Simulation summary

crystal & space group & functional & result \\
\hline
MoHf$_{2}$O$_{7}$ & P$\bar{1}$ & r²SCAN+rVV10 & ΔE$_{f}$ -3.04 eV per atom \\
MoFe$_{2}$O$_{6}$ & Aea2 & r²SCAN+U & density 4.34 g cm⁻³; energy relative to competing phases 99 meV atom⁻¹ \\